Calculated properties

a free-standing (110) film of 5 cation layers cut from cubic (Fm-3m) HfO2, bare, held to its symmetry by r2SCAN+rVV10 (remark: not checked against measurements; keeps its phase only while its symmetry is held) -> spacing between cation layers 1 and 2 (counted from the surface, mean of both faces) 1.440 Å, spacing between cation layers 2 and 3 (counted from the surface, mean of both faces) 1.917 Å
unsupported 5-cation-layer ZrO₂ (111) slab cleaved from the monoclinic P21/c phase, 1 added O (peroxo) per side per 49 Å² cell by r2SCAN+rVV10 (remark: not checked against measurements) -> spacing between cation layers 1 and 2 (counted from the surface, mean of both faces) 2.832 Å, spacing between cation layers 2 and 3 (counted from the surface, mean of both faces) 2.850 Å
unsupported 5-cation-layer Hf₀.₅Zr₀.₅O₂ (111) slab cleaved from the monoclinic P21/c phase, Hf planes alternating with Zr planes, H₂O coverage: 6 per 49 Å² cell on each face by r2SCAN+rVV10 (remark: not checked against measurements; some molecules are loosely bound and turn easily; sensitive to the arrangement of H) -> spacing between cation layers 1 and 2 (counted from the face with the higher vacuum level) 2.828 Å, spacing between cation layers 2 and 3 (counted from the face with the higher vacuum level) 2.835 Å, spacing between cation layers 3 and 4 (counted from the face with the higher vacuum level) 2.834 Å, spacing between cation layers 4 and 5 (counted from the face with the higher vacuum level) 2.829 Å
a free-standing (101) film of 4 cation layers cut from anatase (I41/amd) TiO2, 2×1 cell, with 2 HCl taken up on each face per 39 Å² cell by r2SCAN+rVV10 (remark: not checked against measurements) -> spacing between cation layers 1 and 2 (counted from the surface, mean of both faces) 3.525 Å, spacing between cation layers 2 and 3 (counted from the surface, mean of both faces) 3.529 Å